Computed values

a free-standing (001) film of 6 cation layers cut from anatase (I41/amd) TiO2, 2×2 cell, with 3 NH3 taken up on each face per 57 Å² cell by r²SCAN+rVV10 (remark: not checked against measurements; sensitive to the arrangement of H) => eff. coordination no., cation layer 1 from the higher-vacuum-level side 4.9, eff. coordination no., cation layer 2 from the higher-vacuum-level side 5.9, eff. coordination no., cation layer 3 from the higher-vacuum-level side 6.0, eff. coordination no., cation layer 4 from the higher-vacuum-level side 6.0, eff. coordination no., cation layer 5 from the higher-vacuum-level side 5.9, eff. coordination no., cation layer 6 from the higher-vacuum-level side 4.9
one Ni atom adsorbed on 2% biaxially tensile-strained free-standing pristine monolayer 1H-WSe2, adsorption site, 81-atom periodic sheet by r²SCAN+rVV10 => HOMO level, with the atom-side vacuum level as zero -5.40 eV, lowest unoccupied level relative to vacuum on the atom side -4.02 eV